According to HSE06, La2Zn2Al4SiGe (space group Amm2) has an enthalpy of formation of -0.5 eV atom⁻¹.
At the LDA level, AgGa3P2Se2 (space group P-4m2) shows an enthalpy of formation of -0.4 eV atom⁻¹.
At the r²SCAN+D3(BJ) level, SrTeSO6 (space group R3) shows an enthalpy of formation of -1.5 eV atom⁻¹.
According to SCAN, Ti2NbAl9 (space group P-3m1) (remark: doubtful: it includes the strain energy of another functional's geometry) has an enthalpy of formation of -0.4 eV atom⁻¹.
At the r²SCAN+rVV10+SOC level, Al$_4$AsNP$_2$ (space group Pmm2) shows an enthalpy of formation of -0.7 eV atom⁻¹.
At the MACE-MPA-0 (machine-learned potential) level, PtY (space group P6$_3$/mmc) shows an enthalpy of formation of -1.2 eV atom⁻¹. When PtY (phase not stated) is measured, the formation enthalpy is -208 kJ/mol (298 K, high temperature calorimetry).
At the PBEsol level, CSiTa$_2$ (space group P6$_3$/mmc) shows an enthalpy of formation of -0.6 eV atom⁻¹.
According to WC, Li$_3$O$_4$Rb$_5$ (space group P$\bar{4}$3m) (remark: doubtful: it includes the strain energy of another functional's geometry) has an enthalpy of formation of -0.9 eV atom⁻¹.